Calculated properties

Ge(110) surface with all other sites capped by H, band of the Ge-P stretch of PH2 bonded to Ge (mixed with the motion of the slab's own bonds; one mode per cell) at the reacting site after the step PH3(g) → PH2* + H* (at two bonded surface atoms (bare Ge and bare Ge)), A_cell = 1.4 nm² by PBEsol (remark: the product may have lower forms) -> mean length of the stretching bonds 2.339 Å
the reactant complex of the gas-phase silylation CoCl2 + SiH4 → Co(SiH3)Cl + HCl, quartet by PW6B95-D3(BJ)//ωB97X-D3(BJ) (remark: not checked against measurements) -> enthalpy at 298 K relative to the separated reactants -28.1 kJ/mol
non-crystalline InGaZnO4 formed by cooling at 3 kelvin per picosecond, O atom (bonded to 1 In and 3 Zn; 3.98 Å from the defect) at interstitial H (charge -1; as a hydroxyl; nearest metals Ga at 2.4 Å, Zn at 2.5 Å, Zn at 2.9 Å, Zn at 2.9 Å and Ga at 3.1 Å) by r2SCAN (remark: not checked against measurements; a learned potential made the glass; metals trap two of the electrons, and in HSE06 such forms are almost never as stable as charge +1; without the cell's charged background, about 0.2 eV higher per unit of positive charge; with the core hole its sign may differ) -> initial-state O 1s binding-energy shift (relative to its element's mean in the defect-free film) 0.28 eV, initial-state O 1s binding-energy shift (relative to the same atom without the defect) 0.06 eV
amorphous phase of In-Ga-Zn-O with 3:1:2 cation stoichiometry, O atom (bonded to 1 In, 1 Ga and 2 Zn at 1.91 to 2.13 Å), defect-free, melt-quenched sample 2 by HSE06 on r2SCAN geometries (remark: such values missed their lab check; a learned potential made the glass) -> quadrupole coupling C_Q of ¹⁷O -2.26 MHz
P21/c ZrO2 with 6.25% of the cations replaced by Sc, charge-balanced by O vacancies at 1.56% site concentration, in-plane lattice fixed to the polar phase's (001) plane at +1% biaxial strain, most stable orientation of this phase, one Zr30Sc2O63 special quasirandom structure by r2SCAN+rVV10 (remark: not checked against measurements) -> calculated band gap (counting any defect levels) 3.87 eV
β-Ga2O3 (space group C2/m), Sb on Ga's site, octahedral Ga site, charge +2, no free-carrier scattering, 1e20 defects/cm³, averaged over directions by PBEsol (partly with r2SCAN force constants) + T-matrix and Boltzmann transport (remark: the same calculation in r2SCAN missed its lab check on dopants that give free carriers; the defect's scattering is probably a little low) -> lattice thermal conductivity at 200 K 24.6 W/(m K), lattice thermal conductivity at 400 K 11.4 W/(m K), lattice thermal conductivity at 600 K 7.52 W/(m K)
gaseous CH2OH, name: hydroxymethyl radical by binary-encounter-Bethe (BEB) theory on Hartree-Fock orbitals with an ωB97M-V threshold (remark: not checked against measurements) -> total electron-impact ionization cross section at 10 eV 0.179 Å², total electron-impact ionization cross section at 12 eV 0.351 Å², total electron-impact ionization cross section at 15 eV 0.616 Å², total electron-impact ionization cross section at 20 eV 1.35 Å², total electron-impact ionization cross section at 30 eV 2.73 Å², total electron-impact ionization cross section at 50 eV 4.04 Å²
4H-SiC, Si vacancy defect, 4H polytype, charge -2, spin 1, on the quasi-cubic site of Si, about Cs symmetry, nucleus: C with 4 Si at 1.88 to 1.89 Å, 3.13 Å from the atom with the most spin by DD-PBE0 on HSE06 geometries (remark: not fully relaxed) -> isotropic ¹³C hyperfine coupling a -8.49 MHz, axial ¹³C hyperfine coupling b (A∥ = a + 2b) -1.06 MHz, net spin on the atom (in its Voronoi cell) 0.040 electrons
lone aluminum atom on a free-standing one-layer 1T-PtSe2 membrane with one missing Se atom in the top face by rev-vdW-DF2 on r2SCAN+rVV10 geometries (remark: the same calculation in r2SCAN+rVV10 missed its lab check; may not be converged) -> binding energy (at its deepest site, against the free atom, positive if bound) 4.27 eV, energy relative to the free atom (at the transition state for passing through) -1.89 eV, energy relative to an adatom on the pristine sheet (at its deepest site) -2.39 eV, energy relative to an adatom on the pristine sheet (at the transition state for passing through) -0.01 eV
cubic Al (space group Fm-3m), Ti substituting for Al at the (111) coherent twin boundary by r2SCAN (VASP) -> Bader charge of Ti (on the site nearest the fault plane) 1.0 e, shortest Ti-Al distance (on the site nearest the fault plane) 2.808 Å, displacement of Ti off its site (on the site nearest the fault plane) 0.00 Å, Bader charge of Ti (far from the fault) 1.0 e, shortest Ti-Al distance (far from the fault) 2.805 Å, displacement of Ti off its site (far from the fault) 0.00 Å
tetragonal AuTl2 (space group I4/mcm), at the r2SCAN equilibrium geometry by r2SCAN + Boltzmann transport with a constant mean free path (remark: this method missed its lab check; the bands' parts of the mean Hall coefficient nearly cancel, so unequal scattering could change even its sign) -> ordinary weak-field Hall coefficient at 295 K (negative if electron-like) (field along a) -3.42 ×10⁻¹⁰ m³/C, ordinary weak-field Hall coefficient at 295 K (negative if electron-like) (field along c) -0.918 ×10⁻¹⁰ m³/C, ordinary weak-field Hall coefficient at 295 K (negative if electron-like) (averaged over directions) -2.58 ×10⁻¹⁰ m³/C
aqueous-phase scission of the Si-C linkage by OH⁻ in the SiF3-CH3 cluster representing an organosilicate low-κ dielectric, no further explicit waters, etchant at 1 mol/L, associative path by ωB97M-V/C-PCM//B3LYP-D4 (remark: this method missed its lab check; with so few waters the separated reactants lie too high, so the etchant seems too reactive) -> Gibbs energy barrier at 25 °C (largest rise from the reactants or any minimum reached first) 153.5 kJ/mol, log10 of the Eyring rate per bond in s⁻¹ (25 °C, 1 mol/L of etchant) -14.1
the gas-phase dissociative ionization e⁻ + SeH → Se + H⁺ + 2 e⁻ by CCSD(T)//ωB97X-D3(BJ) (remark: not checked against measurements) -> thermochemical threshold energy at 0 K 16.76 eV
amorphous phase of In-Ga-Zn-O with 2:3:1 cation stoichiometry, O atom (of a hydroxyl; neighbours Zn at 1.96 Å (which has 4 O), In at 2.20 Å (4 O), In at 2.23 Å (6 O); H at 0.992 Å; 0.99 Å from the defect) at interstitial H (charge -1; as a hydroxyl; nearest metals Zn at 2.5 Å, Ga at 2.6 Å, In at 2.8 Å, In at 2.9 Å and In at 3.0 Å) by HSE06 ΔSCF on r2SCAN geometries (remark: a learned potential made the glass; metals trap two of the electrons, and in HSE06 such forms are almost never as stable as charge +1; includes a lasting rearrangement of the glass; without the cell's charged background, about 0.2 eV higher per unit of positive charge) -> core-level O 1s binding-energy shift (relative to its element's mean in the defect-free film) 0.30 eV
reaction SiH2I(a) → SiHI(a) + H(a) on δ-Ni2Si(100), Ni termination, b < a < c axis convention by RPBE//rev-vdW-DF2 (remark: not checked against measurements; a pose with a barely broken bond is lower) -> reaction energy (each species adsorbed separately) 0.22 eV
clean W(110), MoOCl4 adsorbed on a full inhibitor layer of acetylacetone (enol) (bound by Hacac → C5H7O2* + ½ H2; 2.7 per nm²), less one molecule per cell,, slab cell with a surface area of 1.48 nm² by r2SCAN+rVV10 (remark: not checked against measurements) -> molecular adsorption energy (negative if bound) -6.11 eV
gas-phase dissociative ionization e⁻ + SnH2(OMe)2 → SnH2(OMe)⁺ + OCH3 + 2 e⁻ by ωB97M-V//ωB97X-D3(BJ) (remark: not checked against measurements) -> thermochemical threshold energy at 0 K 10.60 eV
interstitial H near the interface of SiO2 on Si0.75Ge0.25(001) strained to Si, 6.8 Å into the Si0.75Ge0.25 from interface 2, bonded to 1 Ge + 1 Si at charge +1, bonded to 1 Si at charge -1 by HISS (remark: one site in one model; a metastable level in HSE06; its depth differs with its charge; the same calculation in HSE06 missed its lab check) -> transition level above valence band of Si0.75Ge0.25 (0/-1) 0.55 eV
tetragonal NbAs (space group I41md), freestanding 1.18 nm thick membrane with (001) surface orientation, made, 8 atomic layers thick, inequivalent surfaces, Nb-terminated top covered by an ordered chlorine overlayer at 8.3 atoms nm⁻², T = 300 K, current ∥ the less conductive in-plane ⟨100⟩ axis by RPBE on rescaled r2SCAN geometries (remark: not checked against measurements) -> ballistic conductance per width (Fermi level shifted by -0.2 eV) 4.83 G₀/nm, ballistic conductance per width (Fermi level shifted by -0.1 eV) 3.98 G₀/nm, ballistic conductance per width (Fermi level shifted by +0.1 eV) 2.86 G₀/nm, ballistic conductance per width (Fermi level shifted by +0.2 eV) 1.52 G₀/nm
aqueous cleavage of the Si-N bond of Si(OH)2-NH in the ring Si(OH)2NH(SiH2NH)2 (a cluster model of silicon nitride) by water, adduct-free direct route in pure H₂O, 3 explicit waters in addition to the reactants by PBE0-D3(BJ)/SMD//B3LYP-D4 (remark: this method missed its lab check; ωB97M-V's Si-N barriers are far below those from measured etch rates) -> Gibbs energy barrier at 25 °C (largest rise from the reactants or any minimum reached first) 93.2 kJ/mol, log10 of the Eyring rate per bond in s⁻¹ (25 °C, in pure water) -3.5
amorphous Al2O3 with 7.2 OH per nm², reaction O-H* + Ru(EtCp)2 → O-Ru(EtCp)* + EtCpH (Ru(EtCp)2 = bis(ethylcyclopentadienyl)ruthenium), 1.11 nm² cell by r2SCAN+rVV10 (remark: one patch of a glass that a learned potential made; the slab has a lower form) -> Bader charge of the reacting O atom at the transition state -1.65 e, Bader charge of the reacting H atom at the transition state 0.17 e, Bader charge of the reacting Ru atom at the transition state 0.78 e
hexagonal InN (space group P63mc), Ti_In at the (0001) I1 stacking fault, q = +1 by HSE06 on r2SCAN geometries (remark: not checked against measurements) -> segregation energy (on the site nearest the fault plane, negative if bound, from the side of the polar fault on which the guest's energy is lower) 0.048 eV, segregation energy (on the lowest site near the fault, negative if bound, from the side of the polar fault on which the guest's energy is lower) 0.001 eV
gas-phase ligand exchange Ti(N(CH3)2)3Cp + AlH3 → TiH(N(CH3)2)2Cp + AlH2(N(CH3)2) by PW6B95-D3(BJ)//ωB97X-D3(BJ) (remark: not checked against measurements; the saddle lies below the separated products; part of the path wasn't followed, so the barrier may be higher) -> transition-state enthalpy at 298 K (relative to the separated reactants, singlet path) -106.7 kJ/mol
the gas-phase reaction InH2(NCO) → InH + HNCO by ωB97M-V//PBE0-D3(BJ) in PySCF (remark: not checked against measurements) -> reaction enthalpy at 298 K 77.8 kJ/mol
bond scission of adsorbed CH2N that gives CH2* and N* on copper (111) by r2SCAN+rVV10//rev-vdW-DF2 (remark: not checked against measurements) -> reaction energy (each species adsorbed separately) 1.70 eV
Si(111), with one H on each top Si atom, etch step (*Si)2SiBr2 + Br(g) → (*Si)SiBr3 + *Si• (Br• breaking the Si-Si back bond; once the site has reacted with 1 HBr), 1.15 nm² cell by HSE06-D3(BJ)//r2SCAN+rVV10 (remark: not checked against measurements; the path was followed in a higher electronic state; without the halogen atom's spin-orbit coupling) -> reaction energy (from the separated reactants to the product) -1.05 eV
hydroxyl-covered monoclinic HfO2(-111) with OH densities of 2.3 nm⁻² (terminal) and 2.3 nm⁻² (bridging), intact adsorbed HfCl4, coverage = 0.76/nm2 by r2SCAN on r2SCAN+rVV10 geometries (remark: partly dissociated, with a bond stretched by over 18%; at best metastable, as a reacted form is lower; a bond of the surface opens) -> shift of the vacuum level by the adsorbate (relative to the adsorbate-free surface) 1.02 eV
originally pristine wurtzite-type ZnO(10-10) surface carrying 11.9 H adatoms per nm², removal of one surface atom as H2O(g), A = 1.34 nm² per surface cell by HSE06//r2SCAN+rVV10 (remark: not checked against measurements; an upper bound) -> removal energy (at the easiest site found, with any ligands taken from the surface) 1.47 eV
wurtzite Zn0.67Mg0.33O with Al on 4.17% of the cation sites and compensating vacancies on 2.08% of the cation sites, stress-free, one quasi-random Zn29Mg16Al2O48 cell by LDA (remark: not checked against measurements) -> lattice constant a 3.200 Å, lattice constant c 5.103 Å
cyclic C(CO)CCHCHCH adsorbed on the Pt(111) surface by rev-vdW-DF2 -> shortest bond from adsorbate C to surface Pt 1.96 Å, O-C bond length within the adsorbate 1.20 Å, longest C-C bond length within the adsorbate 1.50 Å
gas-phase dissociative electron attachment e⁻ + Zr(NH2)(NMe2)2 → Zr(NH2)(NMe2) + NMe2⁻ by ωB97M-V//ωB97X-D3(BJ) (remark: not checked against measurements; a ground state's spin is unsure; spin-contaminated) -> thermochemical threshold energy at 0 K 3.47 eV
C at the coincidence-site interface formed by Ru(0001) and low (α) quartz SiO2(0001) with O termination, one solute per 0.82 nm² of interface, lattice-matched at 13:4 surface cells with a 13.9° twist, mismatch strain of -0.9% and -0.9% taken up by SiO2 by RPBE (remark: not checked against measurements; an idealized interface, with no sites tried inside the SiO2) -> segregation energy from an interstitial site in bulk Ru (negative if bound) (most stable site) -0.99 eV